Simulation summary

compound & symmetry & system & method & remark & defect formation energy [eV] \\
\hline
In4GaAl2N7 & Cm & neutral In vacancy (site 4 of 4), 28-atom cell, from the pure elements & MS-PBEl & doubtful: it includes the strain energy of another functional's geometry & 5.07 \\
CoCuSn2 & P-6m2, hexagonal & Sn_Cu^× defect, pure-element reservoirs, 32-atom supercell & HSE06 hybrid DFT & doubtful: it includes the strain energy of another functional's geometry & 0.89 \\
Pt2S3Se & P3m1, trigonal & Vac_Pt^× defect (site 2 of 4), pure-element reservoirs, 36-atom supercell & r2SCAN+SOC & doubtful: it includes the strain energy of another functional's geometry & 3.93 \\
ScMn6GaGe5 & P-6m2, hexagonal & Mn_Ge^× defect (site 3 of 4), pure-element reservoirs, 39-atom supercell & HSE06 hybrid DFT & doubtful: it includes the strain energy of another functional's geometry & 0.93 \\